Calculated properties

a 5-layer stack of MoS2 in AbA BcB CaC BcB CaC stacking, sites lettered from the bottom, anions in capitals by rev-vdW-DF2 (remark: not checked against measurements; this method probably binds layers somewhat too strongly) → interlayer binding energy (per interface) 22.66 meV/Å²